Task: estimate the ωB97M-V//ωB97X-D3(BJ) result for the gas-phase dissociation IrCp(CO)(N2)⁺ → IrCp(CO) + N2⁺ (remark: not checked against measurements; a ground state's spin is unsure).
Answer: E$_{diss}$ at 0 K 10.29 eV